Calculated properties

Formula & Space group & Theory & Remark & Top optical phonon [cm-1] \\
\hline
Cu1 La2 Ni1 & Amm2, no. 38 & MACE-MPA-0 (machine-learned potential) & without LO-TO splitting & 136 \\
Al1 Ni2 Si2 & P-3m1, no. 164 & DFT (r2SCAN) & without LO-TO splitting & 415 \\
Mo1 Ni1 & P2$_{1}$/m, no. 11 & hybrid DFT (HSE06) & without LO-TO splitting & 279 \\
Ca2 P2 S1 Sr2 & I4/mmm, no. 139 & DFT (LDA) & without LO-TO splitting & 487 \\